At the r²SCAN+D3(BJ) level, Sn2N2BrI in Pmm2 shows a K_0 of 41 GPa.

At the optB88-vdW level, Au2SbSn in P4/mmm shows a K_0 of 75 GPa.